CsAuC$_2$ (P4$_2$/mmc) was studied in PBEsol (remark: doubtful: two programs disagree under PBEsol), where its lowest optical phonon at the zone centre (negative if imaginary) equals 17.28 cm⁻¹.